Calculations on adsorbed Si<sub>5</sub>H<sub>12</sub> on bare Cu(111) (coverage 1.14 per nm², reacted: split into Si5H11 (on Cu) and H (on Cu), 1 Si-H bond opened) with rev-vdW-DF2 (remark: the same calculation in r2SCAN+rVV10 missed its lab check; other products may be lower) yield an energy of reactive adsorption from the gas phase, negative for exothermic adsorption of -2.22 eV.
With r2SCAN ΔSCF on r2SCAN+rVV10 geometries, we obtain for an O atom (bonded to 2 Si and Ti of the surface) of reacted O3 (split into 3 × O (on Si and Ti)) on TiSi<sub>2</sub>(001) (Strukturbericht C54, clean surface) (coverage 0.64 per nm²) (remark: its lab check passed, but had no case like this; the thin slab distorts; the surface is metastable, as it has a lower form; other products may be lower) a binding energy of the O 1s photoemission line (zero at the Fermi level, calibrated using one measured line) of 531.66 eV.
Calculations on polar orthorhombic (Pca21) Hf<sub>0.5</sub>Zr<sub>0.5</sub>O<sub>2</sub> with Y on 6.25% of the cation sites and compensating vacancies on 1.56% of the O sites ((111) film at 0% biaxial strain, one quasi-random Hf15Zr15Y2O63 cell, uniform polarization reversal through the tetragonal structure) with GGA-PBEsol (remark: not checked against measurements) yield an energy barrier for polarization reversal of 45.9 meV per formula unit, an energy of the switched state relative to the initial state, with the dopant sites unchanged of 15.0 meV per formula unit and a switched charge density along c divided by two (P<sub>s</sub>) of 49.4 μC cm⁻².
Calculations on the complex formed by C incorporated on the O sublattice and interstitial H in baddeleyite-type hafnium oxide (on the O site with 3 Hf neighbours at a mean 2.08 Å, net spin 0 μB at charge +1 and 1 μB at charge 0) with HSE (remark: it has rearranged away from the named sites; a lower electronic state was found; one charge is never the lowest (negative U); the host also self-traps holes; such energies were too low in their lab check) yield an E<sub>em</sub> for hole capture at q = 0 (vertical, if radiative) of 0.81 eV.
With ωB97M-V//ωB97X-D3(BJ), we obtain for the gas-phase dissociative electron attachment e⁻ + SnMe2(CF3) → SnMe(CF3)⁻ + CH3 (remark: not checked against measurements) a 0 K thermochemical threshold energy of 0.15 eV.
With RPBE//r2SCAN+rVV10, we obtain for bis(cyclopentadienyl)nickel adsorbed on Ru (0001), bare (1.01 nm² cell) (remark: not checked against measurements; crowded by its periodic images; the adsorbed molecule has a nearly broken bond) an adsorption energy for molecular (undissociated) adsorption, negative if favourable of -0.92 eV.
Calculations on an O atom (neighbours Ga at 1.84 Å (which has 4 O), Ga at 1.86 Å (4 O), Zn at 1.90 Å (4 O); 2.65 Å from the defect) at an O vacancy holding one H (charge +1; as H on metal; the missing O was bonded to 3 Ga; nearest metals Ga at 1.7 Å, Ga at 2.7 Å, Zn at 3.2 Å, Ga at 3.3 Å and Zn at 3.5 Å) in a-InGaZnO (In:Ga:Zn = 1:2:1) with HSE06 on r2SCAN geometries (remark: such values missed their lab check; a learned potential made the glass) yield a ¹⁷O C_Q of 5.99 MHz and a η<sub>Q</sub> of 0.34.
With HSE06 ΔSCF on r2SCAN geometries, we obtain for an In atom (with a share of the trapped electrons; neighbours O at 2.16, 2.18, 2.24 and 2.43 Å; nearest metal Zn at 2.60 Å; 5.08 Å from the defect) at interstitial H (charge -1; as a hydroxyl; nearest metals Zn at 2.4 Å, Ga at 2.4 Å, Zn at 2.6 Å, Ga at 2.9 Å and Zn at 3.2 Å) in amorphous In-Ga-Zn oxide (In:Ga:Zn = 1:3:6) (remark: not checked against measurements; a learned potential made the glass; it may ionize in a larger cell; metals trap two of the electrons, and in HSE06 such forms are almost never as stable as charge +1; without the cell's charged background, about 0.2 eV higher per unit of positive charge) an In 3d chemical shift in binding energy, referenced to the average of all In sites in the defect-free film of -0.75 eV.
Calculations on the reaction PhEt* → cyclo[C(CHCH3)CHCHCHCHCH]* + H* on Mo(110) (PhEt: ethylbenzene) with r2SCAN+rVV10//rev-vdW-DF2 (remark: not checked against measurements) yield a reaction energy at infinite separation of the adsorbed species of -0.85 eV.
With r2SCAN+rVV10, we obtain for the reaction hexyne → C6H10* (in which the surface's Si-N bond parts; hexyne = 3-hexyne) on amorphous Si3N4 with 4.3 NH2 and 4.3 NH per nm² (1.16 nm² cell) (remark: this method missed its lab check on barriers; its edge-sharing tetrahedra may be unusually reactive; one patch of a glass that a learned potential made; the reference surface relaxed to a lower form; the slab has a lower form; the surface rearranged as it relaxed) a transition-state level, with the zero of energy at the separated reactants of 1.26 eV.
With HSE06 ΔSCF on r2SCAN+rVV10 geometries, we obtain for a surface O atom (bonded to Si, and to Si of the adsorbate; 0.4 Å below the adsorbate-free surface's top heavy atom) beside the adsorbed product of the step O-H* + SiMe2(NMe2)2 → O-SiMe(NMe2)2* + CH4 on am-SiO<sub>2</sub> with a surface OH concentration of 4.1 per nm² (coverage 0.69 per nm²) (remark: its lab check passed, but had no case like this; one small patch, and a learned potential made the glass; the surface is metastable, as it has a lower form; the product may have lower forms) an O 1s binding energy (referenced to the vacuum level of the adsorbate-free surface, calibrated to one measured line) of 537.70 eV and an O 1s CLS relative to the substrate component of -0.47 eV.
With LAK + Boltzmann transport with a constant relaxation time, we obtain for Ba<sub>2</sub>Nb<sub>5</sub>O<sub>9</sub> (space group P4/mmm, no. 123) (r2SCAN structure) (remark: the same calculation in r2SCAN missed its lab check on Hall coefficients for a constant mean free path; so anisotropic that a polycrystal's value can lie far from the mean) a low-field Hall coefficient R<sub>0</sub> for H ∥ a at T = 295 K of -7.19 ×10⁻¹⁰ m³/C, an ordinary Hall coefficient R<sub>0</sub> in the low-field limit (T = 295 K, H ∥ c, negative for electrons) of -3.04 ×10⁻¹⁰ m³/C and a 295 K ordinary Hall coeff. (low field, avg. over directions, − for electrons, + for holes) of -5.81 ×10⁻¹⁰ m³/C.
Calculations on the reaction Hf* + 4 F* + 3 HNMe2(g) → Hf vacancy + HfF(NMe2)3(g) + 3 HF(g) at a top Hf atom (originally bonded to 6 F) on HfF<sub>4</sub>(100) surface (1.52 nm² cell) with r2SCAN+rVV10 (remark: this method missed its lab check on which materials etch) yield an overall reaction energy, normalized per atom removed of 7.10 eV.
With r²SCAN, we obtain for a Si dangling bond (backed by two Si and one Ge, a centre of the Pb family) near the interface of SiO<sub>2</sub>/Si<sub>0.75</sub>Ge<sub>0.25</sub>(001) interface with the Si<sub>0.75</sub>Ge<sub>0.25</sub> strained to Si (0.9 Å into the Si0.75Ge0.25 from interface 1, total charge 0, reaction: Si• + HF → Si-F + H) (remark: one path at one site in one model; the released atom ends up bonded, not free; only H's modes are counted, with one too many at the saddle; not checked against measurements) a forward-barrier shift from zero-point motion with hydrogen of -0.181 eV, a zero-point energy correction to the forward activation energy, with deuterium of -0.128 eV, a ΔZPE‡_rev (H) of -0.114 eV, a zero-point contribution to the barrier of the back reaction with deuterium of -0.081 eV, a zero-point energy contribution to ΔE of reaction, with hydrogen of -0.066 eV and a change in reaction energy due to zero-point energy, deuterated of -0.047 eV.
Calculations on the reaction LaCp3 → C15H14La* + H* (by C-H scission; LaCp3 = tris(cyclopentadienyl)lanthanum) on bare W(110) (1.13 nm² cell, gas at 10 Pa) with transition-state theory on r2SCAN+rVV10 (remark: this method missed its lab check on sticking probabilities; crowded by its periodic images) yield a log10 of the backward rate constant (s⁻¹) at 250 °C of 1.0 and a lg of the reactive collision probability at the surface at 250 °C of 0.0.
Calculations on the gas-phase reaction GaCl2 → GaCl + Cl with a collision-limit estimate on CCSD(T)//PBE0-D3(BJ) (remark: not checked against measurements) yield an upper-limit estimate of log10(k<sub>∞</sub> / s⁻¹) at T = 200 °C of -4.7, an upper-limit estimate of log10(k<sub>∞</sub> / s⁻¹) at T = 300 °C of -1.2 and an upper-limit estimate of log10(k<sub>∞</sub> / s⁻¹) at T = 400 °C of 1.3.
Calculations on tetragonal (P42/nmc) ZrO2 with Gd on 6.25% of the cation sites, Ce on 3.12% of the cation sites and compensating vacancies on 1.56% of the O sites (stress-free, one quasi-random Zr29Gd2CeO63 cell) with r2SCAN+rVV10 yield an effective coordination number of O of 3.4 and a mean O bond length of 2.171 angstrom.
With PBEsol on HSE06 geometries, we obtain for Au on Si's site next to interstitial C in diamond cubic Si (space group Fd-3m) (charge 0, spin 3/2, about Cs symmetry, nucleus: Si with 3 Si at 2.34 to 2.35 Å and 1 Au at 2.49 Å, 5.06 Å from the atom with the most spin, mean of 2 alike) (remark: a state with opposed spins is lower; the ground state is unsure; not a gapped ground state in this method) a N↑ − N↓ in the atom's Voronoi cell of 0.203 electrons.
Calculations on an O atom (bonded to 3 Hf at 2.02 to 2.11 Å; 2.0 Å from the defect's centre; 3.4 Å into the amorphous HfO2 from the interface) at an O vacancy (charge +1; spin moment 1 μB; 2.7 Å into the amorphous HfO2 from the interface) in a stack of amorphous HfO2 on amorphous SiO2 with HSE06 ΔSCF (remark: atoms' shifts narrowly missed their lab check; one small model of the interface; the mean of any spin-split line; includes a wider rearrangement of the stack) yield an O 1s binding energy shift relative to the average inside the defect-free amorphous HfO<sub>2</sub> of 0.53 eV.
Calculations on a free-standing (111) slab of polar orthorhombic (Pca21) Hf<sub>0.5</sub>Zr<sub>0.5</sub>O<sub>2</sub> with 4 cation layers (polar axis c, Hf and Zr in alternate planes, with 1 × (F⁻ added on the positive face and O replaced by F on the negative face) per 45 Å² cell) with r2SCAN+rVV10 (remark: not checked against measurements) yield a specific surface energy (mean of both faces, relative to the crystal and free HF and H2O at 0 K) of 1.05 J m-2, an E<sub>form</sub> referenced to monoclinic P21/c bulk and free molecular HF and H<sub>2</sub>O at 0 K of 412.0 meV per cation, a total energy of the corresponding bulk phase relative to the bulk m-phase (P21/c) of 38.7 meV per cation, a ΔE per added surface charge pair vs. the bare slab (HF consumed, H<sub>2</sub>O released, ΔE < 0 is favorable) of -3.262 eV, a vacuum level on the side the polarization points toward minus that on the opposite side of 0.38 eV and an ionization potential change ΔI compared with the bare slab (bulk valence band top to vacuum level, both faces averaged) of 0.14 eV.
With ωB97X-D3(BJ), we obtain for gaseous GaCl2(NEt2)⁺ (doublet, cation of: dichloro(diethylamido)gallium) a q<sub>Hirshfeld</sub>(Ga) of 0.57 e, a Hirshfeld partial charge on each chlorine atom of -0.10 e, a Hirshfeld charge of the diethylamido group of 0.64 e, an unpaired spin population on gallium from Hirshfeld analysis of 0.03, a Hirshfeld atomic spin population of each Cl of 0.01 and a sum of Hirshfeld atomic spin populations over the diethylamido ligand of 0.95.
Calculations on Al incorporated on the In sublattice in indium arsenide (neutral) with PBEsol (partly with r2SCAN force constants) + T-matrix and Boltzmann transport (remark: the same calculation in r2SCAN missed its lab check; the host's gap nearly or wholly closes in this functional) yield a defect concentration n<sub>d</sub> that lowers κ<sub>L</sub> by 10% at 300 K of 3.1e+19 cm⁻³ and a defect concentration n<sub>d</sub> that lowers κ<sub>L</sub> by 50% at 300 K of 5.2e+20 cm⁻³.
With r²SCAN, we obtain for polar orthorhombic (Pca21) ZrO<sub>2</sub> with Sr on 3.12% of the cation sites and compensating vacancies on 1.56% of the O sites (clamped to the polar phase's (001) plane at -3% biaxial strain, in its own lowest orientation, one quasi-random Zr31SrO63 cell) (remark: not checked against measurements) an energy relative to the polar orthorhombic Pca2_1 film of -58.3 meV per formula unit.
Calculations on the C knock-on in silicon carbide (space group F-43m, no. 216) (bonded to 4 Si, 184-atom cell at 0 K, kicked about 3° off [110], 33° from pointing at a bonded neighbour, on a line that passes 0.2 Å from the C atom 3.1 Å ahead, one trajectory after a recoil of 24.8 eV) with RPBE on r2SCAN geometries (remark: not checked against measurements) yield a maximum potential energy along the trajectory relative to the perfect crystal of 19.62 eV.
Calculations on an In atom (bonded to 6 O; 3.11 Å from the defect) at interstitial H (charge -1; as H on metal; nearest metals Zn at 1.6 Å, Zn at 1.7 Å, Ga at 3.0 Å, In at 3.1 Å and Zn at 3.1 Å) in low-density non-crystalline InGaZnO<sub>4</sub> (mass density 5.24 g/cm³) with r²SCAN (remark: such values missed their lab check, which had only other elements; a learned potential made the glass; usually not the lowest form at this charge; includes a lasting rearrangement of the glass; the sign means little, as η is near 1) yield a C_Q(¹¹⁵In) of 212 MHz and a η<sub>Q</sub> of 0.92.
Calculations on the dissociation of gas-phase SiCl<sub>2</sub>BrI⁺ into SiClBrI⁺ and Cl with ωB97M-V//ωB97X-D3(BJ) (remark: not checked against measurements) yield an energy change on dissociation at 0 K of 2.25 eV.
With r2SCAN-D4/SMD//B3LYP-D4, we obtain for the hydrolytic cleavage of Si–H by liquid water in the SiH(GeH<sub>3</sub>)<sub>2</sub>–H cluster representing SiGe (3 further explicit waters, in pure water, direct path with no adduct) (remark: this method missed its lab check) a ΔG‡(25 °C, largest rise from reactants or any earlier minimum) of 115.0 kJ mol⁻¹ and a log10 of the Eyring rate constant per bond (s⁻¹) in pure water at 25 °C of -7.3.
With PBE0-D3(BJ)//ωB97X-D3(BJ), we obtain for the gas-phase dissociative ionization e⁻ + SiMeBr3 → SiMeBr2 + Br⁺ + 2 e⁻ (remark: not checked against measurements) a 0 K thermochemical threshold energy of 15.63 eV.
With CCSD(T)//PBE0-D3(BJ), we obtain for the gas-phase reaction Ti(NMe2)3(SH) → Ti(NMe2)3 + SH (remark: not checked against measurements) a bond dissociation enthalpy at 298 K of 369.4 kJ mol⁻¹.
With RPBE, we obtain for ordered Ga-for-Al substitution (1 per 6 Al sites) in aluminum nitride (space group P6<sub>3</sub>mc, no. 186) (wurtzite structure, neutral Al5GaN6 cell of symmetry P31m, in shear on (10-10) along [-12-10], other stresses relaxed) (remark: not checked against measurements; earlier instabilities weren't tested) an ideal shear strength (ISS) taken as the first peak in true stress of 18.4 GPa, an engineering shear strain at peak shear stress of 24.5 % and a change in ideal shear strength relative to the pure host of 2.4 %.
With r2SCAN-D4/SMD//B3LYP-D4, we obtain for the Si-Si cleavage reaction between F⁻(aq) and the Si(SiH<sub>3</sub>)<sub>2</sub>F-SiH<sub>3</sub> cluster model of silicon (3 further explicit waters, etchant at 1 mol/L, associative path) (remark: this method missed its lab check; no saddle was found, so a constrained structure stands in for it) a G<sub>rel</sub> of the 1st TS (forming Si–F bond, 25 °C, zero at separated reactants) of 32.7 kJ mol⁻¹ and a G(TS2) − G(separated reactants) for the Si–Si bond-breaking step at 25 °C of 71.3 kJ mol⁻¹.
Calculations on the dissociative attachment of a free electron to MoCl<sub>2</sub>(NH<sub>2</sub>) (gas phase, products MoCl(NH<sub>2</sub>)⁻ and Cl) with CCSD(T)//ωB97X-D3(BJ) (remark: not checked against measurements; a ground state's spin is unsure) yield a 0 K thermochemical threshold energy of 2.96 eV.